Task: estimate the HSE06 on r²SCAN geometries result for CdTe (F-43m) with N on 6.25% of the Te sites (9.0×10²⁰ cm⁻³) (periodic array of neutral dopants, at the undoped r2SCAN+rVV10 lattice, no spin-orbit coupling) (remark: not checked against measurements).
Answer: shift with doping of the lowest-lying state of the split conduction band minimum (CBM) -0.334 eV, Bloch spectral weight of the lowest-lying level of the split CB edge 88 %, energy shift on doping of the second-lowest component of the split conduction band minimum 1.730 eV and unfolded spectral weight of the second-lowest component of the split conduction band minimum 9 %

Task: estimate the LAK on r²SCAN+rVV10 geometries result for HfS2:As (space group P-3m1) with As substituting 2.08% of S, [As_S] = 6.2×10²⁰ cm⁻³ (layered bulk, neutral dopants in a periodic supercell, undoped r2SCAN+rVV10 lattice parameters, without SOC) (remark: not checked against measurements).
Answer: dopant-induced shift of the lowest split conduction-band-edge level in the minority spin channel -0.007 eV, share of the minority-spin CBM spectral weight carried by the lowest split level 85 %, energy shift on doping of the second-lowest component of the split conduction band minimum in the minority-spin channel 0.183 eV and minority-spin spectral weight of the second-lowest CBM sublevel 9 %

Q: What does LAK on r²SCAN geometries give for hexagonal ZnO (P63mc) with Bi substituting for 6.25% of the Zn atoms (2.6×10²¹ cm⁻³) (neutral dopants in a periodic supercell, undoped r2SCAN lattice parameters, without SOC) (remark: not checked against measurements)?
A: The shift with doping of the lowest-lying state of the split conduction band minimum (CBM) is -2.052 eV, the Bloch spectral weight of the lowest-lying level of the split CB edge is 26 %, the energy shift on doping of the second-lowest component of the split conduction band minimum is 0.643 eV and the unfolded spectral weight of the second-lowest component of the split conduction band minimum is 62 %.

Q: What does r2SCAN give for InAlP2 (P-4m2) with S on 1.56% of the P sites (3.4×10²⁰ cm⁻³) (ordered alloy, periodic array of neutral dopants, at the undoped r2SCAN lattice, no spin-orbit coupling) (remark: not checked against measurements)?
A: The shift with doping of the lowest-lying state of the split conduction band minimum (CBM) is -0.099 eV, the Bloch spectral weight of the lowest-lying level of the split CB edge is 37 %, the energy shift on doping of the second-lowest component of the split conduction band minimum is 0.003 eV, the unfolded spectral weight of the second-lowest component of the split conduction band minimum is 50 %, the energy change from undoped to doped crystal for the third-lowest sublevel of the conduction band minimum is 0.101 eV and the weight of the third-lowest level split from the CBM is 12 %.